Calculated properties

crystal  case  functional  remark  A_iso(²⁹Si) [MHz]  b(²⁹Si) (A∥ = a + 2b) [MHz]
diamond cubic Si  aluminum-vacancy pair (Al_Si–V_Si), charge -2, spin 1/2, about C2h symmetry, nucleus: Si with 4 Si at 2.36 to 2.39 Å, 4.02 Å from the atom with the most spin, mean of 4 alike  hybrid DFT (HSE06)  the isotropic part lacks core polarization  -6.02  -1.35